Relaxed structures from a DFT study of interstitial O near the interface of HfSiO4 on Si(001)

They can include metastable forms and reference structures, such as a clean host or a free molecule. Learned potentials proposed many of the starting structures, and made any amorphous part.

A periodic cell (H4Hf19O89Si123, charge -2), relaxed in r2SCAN:
235
Lattice="10.8885 0 0 0 10.8885 0 -1.2979 0.0441 32.6726" pbc="T T T"
O 1.306 3.997 0.057
O 3.636 6.777 0.137
Si 0.293 5.242 0.43
Si 8.065 2.471 0.546
Si 4.897 5.773 0.475
Si 5.68 10.223 0.494
Si 2.584 7.909 0.718
Si 7.566 8.721 0.708
Si 2.375 2.941 0.757
Si 9.334 4.144 1.648
Si 0.965 1.372 1.729
Si 6.495 1.229 1.782
Si 6.516 6.912 1.777
Si 3.899 4.185 1.943
Si 3.862 9.508 1.852
Si 9.32 9.728 1.9
Si 1.086 6.757 2.053
Si 7.9 5.456 3.044
Si 10.576 2.755 3.143
Si 2.37 10.878 3.072
Si 5.193 2.666 3.157
Si 10.493 8.176 3.209
Si 5.138 8.129 3.276
Si 7.853 10.864 3.288
Si 2.489 5.437 3.371
Si 3.732 1.346 4.493
Si 6.571 4.074 4.481
Si 9.193 6.773 4.543
Si 1.06 9.513 4.511
Si 9.217 1.409 4.555
Si 1.051 4.037 4.593
Si 6.472 9.532 4.623
Si 3.816 6.821 4.687
Si 10.605 0.019 5.876
Si 2.418 2.683 5.93
Si 7.888 2.755 5.928
Si 5.212 5.413 5.922
Si 10.559 5.422 5.914
Si 7.851 8.141 5.931
Si 5.073 10.889 5.923
Si 2.41 8.205 5.952
Si 6.486 1.373 7.244
Si 9.239 9.533 7.242
Si 1.057 1.337 7.311
Si 3.803 4.068 7.259
Si 9.231 4.089 7.33
Si 1.037 6.806 7.262
Si 6.519 6.787 7.33
Si 3.756 9.55 7.342
Si 5.156 2.728 8.635
Si 2.428 5.45 8.602
Si -0.305 8.177 8.628
Si 7.857 10.886 8.596
Si -0.297 2.713 8.674
Si 7.88 5.444 8.705
Si 5.136 8.165 8.672
Si 2.403 10.894 8.711
Si 9.191 1.346 10.001
Si 3.809 1.387 10.015
Si 1.093 4.099 9.999
Si 6.491 4.075 10.044
Si 3.753 6.797 10.02
Si 9.242 6.84 10.028
Si 1.037 9.505 10.04
Si 6.528 9.536 10.012
Si 5.171 0.023 11.368
Si 7.833 2.685 11.401
Si 2.48 2.771 11.371
Si -0.265 5.474 11.354
Si 5.125 5.457 11.391
Si 2.404 8.15 11.413
Si 7.874 8.18 11.407
Si -0.345 10.872 11.363
Si 1.082 1.367 12.614
Si 9.231 4.103 12.65
Si 3.816 9.544 12.706
Si 6.471 1.342 12.836
Si 3.815 4.112 12.82
Si 1.054 6.791 12.814
Si 6.48 6.819 12.754
Si 9.212 9.545 12.8
Si -0.247 2.746 13.924
Si 2.426 0.034 13.992
Si 7.844 5.393 14.04
Si 5.155 8.236 14.138
Si 5.142 2.739 14.235
Si 2.456 5.468 14.202
Si -0.337 8.16 14.16
Si 7.829 10.854 14.209
Si 9.297 1.441 15.294
Si 1.039 4.032 15.418
Si 9.073 6.816 15.442
Si 1.138 9.555 15.392
Si 3.651 1.375 15.5
Si 6.594 4.067 15.578
Si 3.842 6.869 15.555
Si 6.504 9.487 15.693
Si -0.145 0.182 16.596
Si -0.506 5.302 16.597
Si 5.613 5.87 16.719
Si 8.35 2.959 16.808
Si 2.719 8.529 16.829
Si 4.881 10.792 16.827
Si 1.996 2.437 16.889
Si 7.311 7.54 16.913
O 9.354 4.198 17.254
O 0.886 1.26 17.351
O 3.83 9.646 17.526
H 9.974 10.325 17.623
O 0.305 6.175 17.7
O 5.342 0.826 18.112
O 8.203 2.048 18.123
H 5.232 5.504 18.106
O 2.042 8.218 18.285
O 2.35 2.976 18.371
O 7.62 7.54 18.526
Hf 0.569 7.178 19.336
O 3.145 0.656 19.625
Si 4.777 1.013 19.614
O -0.329 0.465 19.85
O 9.904 8.579 19.795
Hf 3.189 9.43 19.916
Hf 8.831 1.736 19.991
Hf 1.51 2.119 20.019
O 9.802 5.906 20.042
O 4.153 7.741 20.047
O 5.085 2.458 20.242
O -0.115 3.29 20.185
O 7.5 0.402 20.315
O 4.339 5.056 20.285
O 1.951 6.277 20.343
Hf 8.219 7.31 20.411
O 1.26 9.23 20.354
O 8.317 3.658 20.467
Si -0.24 9.86 20.533
O 5.199 10.553 20.48
Si 3.53 6.395 20.743
Si 9.703 4.41 20.758
Si 4.253 3.629 21.049
O 2.708 3.187 21.111
O 7.598 9.02 21.307
Si 6.612 10.39 21.471
O 7.027 6.254 21.68
O 1.39 0.973 21.873
O 3.177 9.774 22.039
O 9.318 1.678 22.126
O -0.633 9.922 22.093
O 9.942 4.758 22.332
O 3.657 6.632 22.315
O 9.286 7.387 22.373
O 4.911 3.872 22.538
O 5.733 9.285 22.631
Si 2.662 0.311 22.702
O 6.896 0.623 22.661
O 3.842 1.341 22.977
Si 8.016 1.7 23.16
Si 9.651 6.067 23.259
Hf 7.359 8.059 23.257
Hf -0.206 0.39 23.379
O 7.335 3.147 23.398
Hf 6.528 5.071 23.384
Hf 4.144 8.232 23.379
O 5.739 7.02 23.953
O 1.808 10.856 24.038
O 8.237 5.943 24.086
O 2.11 7.995 24.062
O 0.035 6.233 24.212
Hf 4.652 2.644 24.271
O 8.9 1.04 24.387
O 7.838 9.257 24.658
Si 1.335 6.848 24.94
O -0.272 10.064 25.03
O 5.789 1.291 25.098
O 5.621 4.418 25.176
O 3.975 9.304 25.188
O 3.055 3.125 25.322
O 2.397 5.661 25.26
Hf 1.765 9.49 25.723
Hf 8.815 10.396 25.926
Si 2.523 4.363 26.229
O 0.952 7.736 26.233
Si 6.005 1.116 26.692
Si 4.484 9.354 26.744
O 1.514 0.276 26.754
O 1.069 4.184 26.946
O -1.019 1.22 27.022
O 7.513 0.716 27.098
O 5.558 8.189 27.089
O 5.087 10.774 27.163
O 5.605 2.544 27.291
Hf 5.692 4.461 27.263
O 8.875 9.047 27.358
O 3.569 4.611 27.464
O 3.072 9.211 27.514
Si 0.367 0.79 27.682
O 7.607 4.814 27.733
O 1.029 2.01 28.59
Si 5.728 7.681 28.649
O 5.13 6.17 28.671
O 9.553 3.271 28.847
Hf 0.59 4.097 28.808
O -0.249 10.731 28.839
Si 8.467 8.85 28.902
Hf 8.704 1.15 28.993
Si 8.639 4.656 28.971
O -0.911 5.634 29.037
O 7.302 7.711 29.036
O 3.45 0.869 29.133
O 5.255 3.832 29.497
O 8.01 10.26 29.527
O 1.644 5.724 29.611
O 4.821 8.594 29.595
Si 2.234 1.689 29.736
O 7.161 2.084 29.71
Hf 3.659 5.038 29.742
O -1.113 8.403 29.799
Hf 3.278 9.817 29.763
O 1.566 8.797 29.891
O 2.385 3.315 29.986
O 7.716 4.554 30.314
Si 6.543 3.393 30.386
Hf 0.217 7.043 30.384
Hf 0.062 10.117 30.748
O 1.574 0.608 30.761
O -1.149 1.213 30.887
O 4.005 5.378 31.615
O 3.882 10.249 31.621
O -0.933 6.103 31.699
O 6.048 3.204 31.91
O 0.53 8.374 32.006
H 6.616 8.351 31.988
O -1.248 10.12 32.273
H 1.861 2.345 32.351
Si 9.282 0.798 32.452
O 7.778 1.389 32.597

A periodic cell (H4Hf19O89Si123, charge +1, net moment 1 μB), relaxed in r2SCAN:
235
Lattice="10.8885 0 0 0 10.8885 0 -1.2979 0.0441 32.6726" pbc="T T T"
O 3.477 6.822 0.036
O 9.238 1.468 0.108
O 1.151 3.929 0.07
Si 10.542 0.564 0.449
Si 0.237 5.246 0.446
Si 4.721 5.78 0.419
Si 5.606 10.244 0.452
Si 8.091 2.522 0.604
Si 2.245 2.883 0.735
Si 2.483 7.976 0.718
Si 7.299 8.552 0.666
O 10.076 9.949 0.822
Si 6.482 1.236 1.746
Si 9.289 4.208 1.718
Si 6.319 6.817 1.826
Si 3.801 4.141 1.877
Si 3.807 9.54 1.853
Si 9.057 9.345 1.962
Si 1.018 1.46 2.074
Si 1.068 6.737 2.066
Si 5.153 2.667 3.124
Si 7.818 5.465 3.092
Si 2.405 10.869 3.224
Si 7.855 0.025 3.26
Si 10.529 2.872 3.29
Si 10.492 8.072 3.311
Si 5.063 8.155 3.297
Si 2.475 5.423 3.37
Si 6.511 4.056 4.496
Si 3.764 1.366 4.556
Si 9.198 1.424 4.597
Si 9.119 6.741 4.623
Si 1.023 9.502 4.571
Si 6.482 9.524 4.601
Si 1.047 4.103 4.682
Si 3.775 6.819 4.703
Si 5.114 0.01 5.946
Si 10.576 0.024 5.922
Si 5.178 5.416 5.943
Si 2.412 2.698 5.973
Si 7.836 2.751 5.958
Si 10.536 5.448 5.998
Si 2.375 8.185 5.994
Si 7.819 8.156 5.978
Si 1.044 1.345 7.33
Si 6.478 1.374 7.296
Si 3.785 4.081 7.294
Si 1.01 6.825 7.328
Si 6.488 6.785 7.349
Si 3.757 9.545 7.331
Si 9.213 9.542 7.279
Si 9.198 4.079 7.351
Si 2.408 5.453 8.644
Si 7.844 10.89 8.646
Si -0.317 2.714 8.699
Si 5.136 2.736 8.67
Si 7.856 5.445 8.727
Si -0.331 8.196 8.676
Si 5.114 8.165 8.696
Si 2.404 10.893 8.714
Si 9.182 1.349 10.028
Si 3.792 1.386 10.029
Si 1.072 4.098 10.019
Si 3.737 6.803 10.041
Si 9.219 6.839 10.046
Si 6.505 9.533 10.031
Si 6.476 4.078 10.064
Si 1.037 9.516 10.054
Si 5.152 0.025 11.391
Si 7.821 2.688 11.423
Si 2.464 2.771 11.393
Si -0.281 5.478 11.375
Si 5.111 5.46 11.413
Si 2.391 8.156 11.437
Si 7.854 8.178 11.429
Si -0.347 10.878 11.385
Si 1.076 1.365 12.628
Si 9.218 4.107 12.658
Si 3.803 9.544 12.72
Si 6.46 1.345 12.843
Si 3.803 4.112 12.828
Si 1.043 6.793 12.822
Si 6.463 6.822 12.765
Si 9.203 9.542 12.8
Si -0.257 2.75 13.94
Si 2.413 0.033 14.017
Si 7.831 5.392 14.055
Si 5.131 2.74 14.247
Si 2.447 5.472 14.213
Si -0.345 8.162 14.171
Si 5.143 8.236 14.154
Si 7.822 10.854 14.211
Si 9.288 1.436 15.287
Si 1.038 4.03 15.414
Si 9.065 6.817 15.433
Si 1.123 9.551 15.402
Si 3.648 1.378 15.5
Si 6.58 4.069 15.582
Si 3.833 6.865 15.56
Si 6.504 9.486 15.684
Si -0.163 0.181 16.606
Si -0.509 5.302 16.601
Si 5.599 5.865 16.73
Si 8.344 2.957 16.806
Si 2.716 8.53 16.836
Si 4.882 10.792 16.83
Si 1.99 2.434 16.896
Si 7.304 7.535 16.907
O 9.35 4.195 17.242
O 0.876 1.263 17.334
O 3.833 9.644 17.506
H 9.95 10.332 17.631
O 0.315 6.187 17.672
O 5.35 0.82 18.106
O 8.2 2.027 18.1
H 5.221 5.5 18.116
O 2.049 8.22 18.289
O 2.357 2.97 18.369
O 7.621 7.539 18.508
Hf 0.579 7.165 19.331
O 3.151 0.648 19.62
Si 4.784 1.004 19.611
O -0.301 0.451 19.836
O 9.914 8.57 19.77
Hf 3.193 9.428 19.936
Hf 8.847 1.717 19.966
Hf 1.524 2.112 20.022
O 9.811 5.888 20.008
O 4.156 7.739 20.057
O 5.096 2.452 20.228
O -0.108 3.272 20.155
O 4.353 5.051 20.245
O 7.515 0.384 20.297
O 1.958 6.249 20.316
O 8.325 3.636 20.434
Hf 8.242 7.295 20.384
O 1.268 9.201 20.369
Si -0.229 9.844 20.516
O 5.205 10.543 20.473
Si 9.709 4.391 20.726
Si 3.532 6.376 20.722
Si 4.263 3.631 21.017
O 2.718 3.189 21.104
O 7.607 8.996 21.282
Si 6.626 10.37 21.448
O 7.054 6.232 21.66
O 1.402 0.959 21.888
O 9.342 1.669 22.095
O 3.184 9.776 22.057
O -0.629 9.917 22.074
O 9.949 4.736 22.299
O 3.646 6.589 22.299
O 9.308 7.369 22.345
O 4.922 3.891 22.506
O 6.918 0.591 22.646
O 5.745 9.256 22.611
Si 2.683 0.311 22.724
O 3.85 1.368 22.93
Si 8.031 1.683 23.117
Si 9.673 6.046 23.226
Hf 7.363 8.018 23.213
Hf -0.173 0.401 23.324
Hf 6.571 5.047 23.343
Hf 4.153 8.192 23.336
O 7.368 3.133 23.362
O 5.752 6.979 23.912
O 2.095 8.006 23.999
O 8.263 5.928 24.064
O 1.861 10.911 24.101
Hf 4.59 2.698 24.215
O 0.066 6.19 24.173
O 8.918 1.008 24.341
O 7.844 9.172 24.665
Si 1.367 6.829 24.867
O 5.724 1.339 25.015
O -0.224 10.023 24.95
O 5.646 4.401 25.17
O 2.481 5.683 25.183
O 3.988 9.211 25.17
O 3.033 3.132 25.348
Hf 1.781 9.436 25.71
Hf 8.88 10.346 25.798
Si 2.559 4.427 26.204
O 0.999 7.684 26.193
Si 5.953 1.126 26.582
Si 4.56 9.281 26.693
O 7.492 0.726 26.933
O -1.007 1.236 26.893
O 1.098 4.344 26.929
O 5.678 8.171 27.069
O 1.293 10.713 27.136
O 5.124 10.735 27.053
Hf 5.744 4.452 27.223
O 5.649 2.525 27.296
O 3.622 4.662 27.44
O 8.999 9.196 27.399
O 3.19 9.133 27.53
Si 0.275 0.838 27.737
O 7.659 4.749 27.755
O 1.201 2.069 28.332
Si 5.83 7.697 28.64
Hf 8.482 1.15 28.67
O 5.217 6.19 28.68
Hf 0.64 4.131 28.774
O 9.611 3.236 28.887
Si 8.515 8.931 28.909
O 3.667 0.907 28.986
Si 8.685 4.63 29.002
O 7.414 7.732 29.019
O -0.505 0.313 29.083
O -0.884 5.641 29.081
Si 2.412 1.732 29.476
O 5.288 3.848 29.528
O 7.934 10.322 29.49
O 1.654 5.745 29.64
O 4.947 8.641 29.587
Hf 3.711 5.088 29.691
Hf 3.38 9.848 29.652
O 7.213 2.107 29.764
O -1.032 8.54 29.806
O 2.461 3.332 29.863
O 1.673 8.77 29.946
O 7.763 4.57 30.348
O 1.723 0.616 30.449
Si 6.578 3.423 30.415
Hf 0.23 7.057 30.409
Hf 0.25 10.154 30.665
O 3.944 5.418 31.597
O 3.878 10.298 31.568
O -0.906 6.145 31.739
O -0.757 0.478 31.802
O 6.103 3.211 31.941
H 6.518 8.213 31.996
O 0.355 8.558 32.077
H 1.617 2.189 32.312

A periodic cell (H4Hf19O89Si123, charge -1, net moment 1 μB), relaxed in r2SCAN:
235
Lattice="10.8885 0 0 0 10.8885 0 -1.2979 0.0441 32.6726" pbc="T T T"
O 3.468 6.821 0.021
O 9.249 1.478 0.104
O 1.16 3.936 0.079
Si 4.716 5.783 0.432
Si 10.546 0.568 0.461
Si 0.238 5.246 0.47
Si 5.61 10.247 0.47
Si 8.096 2.523 0.618
Si 2.485 7.975 0.733
Si 7.302 8.556 0.695
Si 2.25 2.89 0.758
O 10.071 9.954 0.826
Si 9.288 4.21 1.738
Si 6.487 1.241 1.764
Si 6.316 6.818 1.843
Si 3.805 4.148 1.899
Si 3.809 9.541 1.866
Si 9.063 9.355 1.986
Si 1.021 1.461 2.088
Si 1.07 6.742 2.083
Si 5.16 2.673 3.144
Si 7.819 5.468 3.112
Si 2.41 10.872 3.241
Si 7.862 0.031 3.279
Si 10.534 2.874 3.308
Si 10.495 8.08 3.33
Si 5.064 8.158 3.317
Si 2.48 5.432 3.392
Si 6.516 4.061 4.523
Si 3.769 1.371 4.579
Si 9.202 1.43 4.625
Si 9.123 6.748 4.645
Si 1.028 9.507 4.595
Si 6.486 9.53 4.624
Si 1.051 4.107 4.704
Si 3.778 6.825 4.732
Si 10.582 0.031 5.939
Si 5.118 0.017 5.961
Si 2.417 2.704 5.987
Si 7.843 2.756 5.977
Si 5.183 5.422 5.96
Si 10.54 5.453 6.011
Si 2.378 8.192 6.014
Si 7.824 8.162 5.993
Si 6.483 1.38 7.319
Si 3.789 4.086 7.316
Si 1.012 6.829 7.349
Si 9.219 9.548 7.301
Si 1.051 1.352 7.353
Si 9.205 4.087 7.374
Si 6.494 6.792 7.372
Si 3.762 9.553 7.354
Si 2.411 5.458 8.649
Si 2.411 0.013 8.723
Si -0.311 2.722 8.705
Si 5.143 2.743 8.677
Si 7.864 5.454 8.734
Si -0.326 8.203 8.683
Si 5.119 8.171 8.702
Si 7.851 10.897 8.652
Si 3.8 1.396 10.043
Si 9.187 1.357 10.039
Si 1.078 4.106 10.033
Si 6.513 9.539 10.044
Si 6.484 4.086 10.075
Si 3.74 6.808 10.052
Si 9.224 6.849 10.061
Si 1.041 9.523 10.066
Si 5.161 0.032 11.383
Si 7.827 2.696 11.416
Si 2.471 2.777 11.383
Si -0.277 5.486 11.369
Si 5.118 5.47 11.404
Si 2.396 8.161 11.429
Si 7.86 8.187 11.425
Si -0.34 10.888 11.376
Si 1.082 1.375 12.625
Si 9.224 4.113 12.659
Si 3.808 9.553 12.716
Si 6.468 1.351 12.845
Si 3.809 4.119 12.823
Si 1.046 6.803 12.824
Si 6.472 6.828 12.767
Si 9.211 9.554 12.801
Si -0.246 2.757 13.907
Si 2.42 0.04 13.986
Si 7.836 5.4 14.028
Si 5.152 8.249 14.124
Si 5.136 2.745 14.227
Si 2.451 5.477 14.189
Si -0.34 8.175 14.158
Si 7.834 10.865 14.202
Si 9.305 1.456 15.28
Si 1.04 4.034 15.398
Si 9.07 6.82 15.421
Si 1.134 9.572 15.395
Si 3.648 1.377 15.486
Si 3.844 6.876 15.531
Si 6.589 4.074 15.562
Si 6.507 9.49 15.673
Si -0.139 0.209 16.595
Si -0.511 5.299 16.561
Si 5.61 5.877 16.694
Si 8.345 2.975 16.773
Si 2.728 8.531 16.793
Si 4.887 10.795 16.8
Si 2.004 2.45 16.86
Si 7.307 7.541 16.869
O 9.352 4.204 17.243
O 0.889 1.287 17.38
O 3.835 9.648 17.524
H 9.966 10.354 17.613
O 0.314 6.172 17.661
O 5.352 0.827 18.088
O 8.189 2.054 18.087
H 5.229 5.522 18.083
O 2.383 2.992 18.344
O 2.078 8.199 18.267
O 7.62 7.542 18.49
Hf 0.584 7.163 19.287
O 3.154 0.65 19.608
Si 4.786 1.006 19.585
O -0.308 0.461 19.819
O 9.919 8.568 19.752
Hf 3.197 9.416 19.835
Hf 8.842 1.735 19.926
Hf 1.516 2.101 19.936
O 9.808 5.892 19.997
O -0.116 3.27 20.127
O 4.154 7.737 20.082
O 5.096 2.449 20.221
O 4.335 5.049 20.243
O 7.525 0.39 20.28
O 1.944 6.253 20.314
Hf 8.244 7.301 20.34
O 1.279 9.231 20.318
O 8.322 3.644 20.441
O 5.212 10.544 20.447
Si -0.223 9.851 20.483
Si 9.714 4.394 20.707
Si 3.515 6.373 20.721
Si 4.24 3.62 20.995
O 2.701 3.166 21.068
O 7.607 8.997 21.258
Si 6.629 10.374 21.416
O 7.051 6.236 21.645
O 1.392 0.959 21.864
O 3.184 9.772 22.025
O -0.62 9.91 22.046
O 9.343 1.67 22.086
O 9.964 4.739 22.283
O 3.628 6.573 22.303
O 9.301 7.372 22.341
O 4.902 3.886 22.49
O 6.917 0.586 22.627
O 5.747 9.259 22.591
Si 2.676 0.304 22.683
O 3.84 1.362 22.924
Si 8.026 1.682 23.096
Si 9.667 6.043 23.209
Hf 7.355 8.018 23.181
Hf -0.175 0.403 23.285
O 7.347 3.126 23.343
Hf 6.558 5.055 23.308
Hf 4.135 8.206 23.292
O 5.745 6.98 23.882
O 8.257 5.905 24.045
O 2.081 8.004 23.981
O 1.858 10.9 24.068
Hf 4.593 2.693 24.191
O 0.052 6.187 24.173
O 8.907 1.005 24.327
O 7.849 9.155 24.652
Si 1.357 6.83 24.855
O -0.226 10.027 24.93
O 5.732 1.339 25.003
O 5.647 4.402 25.162
O 2.468 5.684 25.18
O 3.983 9.198 25.152
O 3.039 3.137 25.334
Hf 1.776 9.442 25.681
Hf 8.879 10.342 25.773
Si 2.563 4.426 26.197
O 0.992 7.692 26.178
Si 5.954 1.121 26.569
Si 4.548 9.275 26.679
O 7.49 0.715 26.928
O -1.008 1.237 26.892
O 1.105 4.334 26.931
O 5.115 10.733 27.029
O 5.673 8.169 27.056
O 1.304 10.738 27.096
Hf 5.745 4.445 27.208
O 5.648 2.518 27.288
O 3.629 4.661 27.43
O 9.012 9.198 27.386
O 3.184 9.133 27.521
Si 0.279 0.835 27.727
O 7.664 4.737 27.747
O 1.199 2.064 28.339
Si 5.835 7.694 28.625
Hf 8.489 1.137 28.663
O 5.224 6.187 28.674
Hf 0.645 4.13 28.778
O 9.616 3.224 28.883
Si 8.531 8.921 28.895
O 3.667 0.903 28.989
Si 8.688 4.618 28.997
O 7.423 7.727 28.993
O -0.493 0.291 29.069
O -0.881 5.628 29.081
Si 2.412 1.728 29.482
O 5.29 3.841 29.529
O 7.944 10.308 29.481
O 1.658 5.741 29.642
O 4.958 8.639 29.576
O 7.215 2.099 29.747
Hf 3.719 5.084 29.701
Hf 3.391 9.846 29.671
O -1.022 8.526 29.799
O 2.466 3.329 29.861
O 1.687 8.772 29.954
O 7.765 4.558 30.34
Si 6.581 3.41 30.415
Hf 0.239 7.051 30.439
O 1.723 0.616 30.457
Hf 0.252 10.15 30.675
O 3.94 5.421 31.599
O 3.89 10.293 31.573
O -0.905 6.137 31.746
O -0.769 0.469 31.795
O 6.11 3.198 31.938
H 6.515 8.224 32.018
O 0.354 8.556 32.078
H 1.621 2.204 32.328

A periodic cell (H4Hf19O89Si123, charge -2), relaxed in r2SCAN:
235
Lattice="10.8885 0 0 0 10.8885 0 -1.2979 0.0441 32.6726" pbc="T T T"
O 3.446 6.816 0.022
O 9.243 1.484 0.113
O 1.149 3.937 0.097
Si 10.534 0.568 0.482
Si 0.225 5.245 0.498
Si 4.697 5.783 0.453
Si 5.601 10.245 0.498
Si 8.087 2.521 0.638
Si 7.289 8.553 0.726
Si 2.236 2.891 0.786
Si 2.473 7.971 0.756
O 10.051 9.956 0.841
Si 6.478 1.24 1.787
Si 9.275 4.208 1.762
Si 3.792 4.149 1.924
Si 6.297 6.814 1.866
Si 3.798 9.536 1.888
Si 9.051 9.358 2.014
Si 1.008 1.458 2.112
Si 1.057 6.741 2.108
Si 7.807 5.467 3.134
Si 5.149 2.671 3.164
Si 7.853 0.033 3.303
Si 10.521 2.873 3.331
Si 5.05 8.155 3.342
Si 2.399 10.869 3.26
Si 2.47 5.434 3.415
Si 10.481 8.082 3.352
Si 6.506 4.059 4.546
Si 3.758 1.368 4.599
Si 1.018 9.506 4.618
Si 6.475 9.53 4.646
Si 9.191 1.432 4.652
Si 1.04 4.107 4.727
Si 9.111 6.748 4.666
Si 3.765 6.824 4.76
Si 5.104 0.018 5.978
Si 10.572 0.031 5.956
Si 2.409 2.7 6.002
Si 7.831 2.757 5.998
Si 5.172 5.421 5.978
Si 10.527 5.453 6.026
Si 2.366 8.192 6.033
Si 7.814 8.16 6.009
Si 6.471 1.379 7.337
Si 3.779 4.083 7.333
Si 9.209 9.547 7.317
Si 1.043 1.351 7.37
Si 9.195 4.087 7.392
Si 1 6.828 7.368
Si 6.484 6.791 7.389
Si 3.75 9.554 7.372
Si 2.403 0.013 8.736
Si -0.32 2.722 8.715
Si 5.133 2.741 8.69
Si 2.401 5.457 8.658
Si 7.856 5.455 8.746
Si -0.337 8.203 8.696
Si 5.108 8.17 8.712
Si 7.842 10.895 8.663
Si 1.069 4.105 10.045
Si 3.792 1.395 10.057
Si 9.178 1.357 10.05
Si 6.476 4.086 10.088
Si 3.73 6.806 10.062
Si 9.214 6.851 10.075
Si 1.033 9.522 10.078
Si 6.504 9.537 10.056
Si 5.153 0.031 11.39
Si 7.819 2.696 11.423
Si 2.461 2.777 11.389
Si -0.286 5.486 11.375
Si 5.111 5.471 11.411
Si 2.388 8.16 11.435
Si 7.851 8.188 11.434
Si -0.349 10.888 11.382
Si 1.074 1.374 12.631
Si 9.217 4.113 12.665
Si 3.799 9.552 12.723
Si 3.802 4.118 12.829
Si 1.038 6.803 12.832
Si 6.464 6.829 12.777
Si 9.203 9.555 12.809
Si 6.461 1.349 12.853
Si -0.252 2.758 13.903
Si 2.411 0.04 13.983
Si 7.83 5.4 14.025
Si 5.146 8.251 14.123
Si 5.13 2.744 14.227
Si 2.445 5.478 14.187
Si -0.347 8.177 14.161
Si 7.828 10.866 14.208
Si 9.302 1.461 15.282
Si 1.035 4.031 15.394
Si 9.062 6.819 15.42
Si 1.127 9.579 15.399
Si 3.636 1.376 15.485
Si 3.838 6.879 15.527
Si 6.587 4.073 15.559
Si 6.501 9.485 15.676
Si -0.518 5.293 16.548
Si -0.142 0.219 16.596
Si 5.604 5.876 16.682
Si 8.339 2.978 16.765
Si 2.723 8.531 16.779
Si 4.88 10.795 16.793
Si 2 2.453 16.853
Si 7.299 7.537 16.859
O 9.349 4.202 17.247
O 0.883 1.295 17.403
O 3.825 9.65 17.534
H 9.961 10.362 17.613
O 0.306 6.162 17.662
O 5.344 0.827 18.088
O 8.176 2.066 18.091
H 5.219 5.518 18.071
O 2.385 2.997 18.341
O 2.08 8.189 18.264
O 7.612 7.54 18.491
Hf 0.579 7.16 19.273
O 3.148 0.649 19.613
Si 4.779 1.006 19.582
O -0.318 0.463 19.822
O 9.916 8.565 19.753
Hf 3.191 9.411 19.8
Hf 8.834 1.741 19.918
Hf 1.506 2.094 19.91
O 9.8 5.892 20
O -0.127 3.267 20.124
O 4.145 7.737 20.096
O 5.088 2.447 20.227
O 7.523 0.391 20.283
O 4.322 5.048 20.252
O 1.931 6.253 20.318
Hf 8.239 7.301 20.33
O 1.278 9.242 20.307
O 5.208 10.544 20.446
O 8.314 3.645 20.453
Si -0.226 9.851 20.478
Si 9.709 4.394 20.707
Si 3.501 6.372 20.728
Si 4.224 3.614 20.995
O 2.688 3.156 21.061
O 7.6 8.996 21.257
Si 6.624 10.374 21.412
O 7.044 6.236 21.648
O 1.381 0.958 21.867
O 3.178 9.771 22.027
O -0.622 9.905 22.043
O 9.336 1.669 22.093
O 9.964 4.739 22.284
O 3.613 6.569 22.312
O 9.292 7.371 22.349
O 4.886 3.883 22.494
O 6.909 0.583 22.628
O 5.742 9.258 22.591
Si 2.665 0.301 22.68
O 3.829 1.361 22.934
Si 8.017 1.68 23.098
Si 9.658 6.04 23.211
Hf 7.345 8.017 23.176
Hf -0.183 0.401 23.28
O 7.331 3.121 23.347
Hf 6.546 5.057 23.305
Hf 4.121 8.211 23.285
O 5.735 6.979 23.878
O 8.249 5.893 24.047
O 2.07 8.002 23.986
O 1.85 10.895 24.068
Hf 4.59 2.69 24.195
O 0.041 6.184 24.18
O 8.895 1.001 24.333
O 7.845 9.147 24.657
Si 1.345 6.83 24.861
O -0.235 10.026 24.932
O 5.73 1.337 25.01
O 5.641 4.402 25.171
O 2.455 5.684 25.192
O 3.975 9.192 25.155
O 3.035 3.138 25.339
Hf 1.769 9.442 25.683
Hf 8.872 10.337 25.776
Si 2.557 4.425 26.206
O 0.979 7.694 26.182
Si 5.946 1.116 26.575
Si 4.535 9.272 26.685
O 7.481 0.707 26.939
O -1.017 1.233 26.905
O 1.102 4.328 26.945
O 5.1 10.732 27.032
O 5.664 8.168 27.063
O 1.301 10.749 27.09
Hf 5.738 4.441 27.217
O 5.64 2.514 27.295
O 3.624 4.66 27.437
O 9.011 9.195 27.393
O 3.171 9.129 27.525
Si 0.273 0.832 27.737
O 7.658 4.73 27.758
O 1.191 2.06 28.356
Si 5.83 7.692 28.632
Hf 8.484 1.128 28.674
O 5.218 6.185 28.684
Hf 0.639 4.128 28.793
O 9.609 3.215 28.895
Si 8.533 8.913 28.903
O 3.658 0.901 29.006
Si 8.682 4.609 29.01
O 7.42 7.721 28.994
O -0.495 0.278 29.077
O -0.888 5.618 29.095
Si 2.402 1.725 29.5
O 5.284 3.838 29.54
O 7.941 10.299 29.49
O 4.957 8.64 29.582
Hf 3.713 5.083 29.721
O 1.651 5.738 29.656
Hf 3.39 9.845 29.699
O 7.206 2.092 29.752
O -1.024 8.517 29.81
O 2.46 3.327 29.873
O 1.687 8.775 29.975
Si 6.573 3.401 30.429
O 7.757 4.549 30.351
O 1.714 0.617 30.477
Hf 0.237 7.046 30.474
Hf 0.245 10.147 30.697
O 3.926 5.42 31.614
O 3.887 10.289 31.592
O -0.786 0.461 31.809
O -0.915 6.132 31.764
O 6.101 3.19 31.949
H 6.501 8.227 32.046
O 0.342 8.554 32.095
H 1.607 2.209 32.351
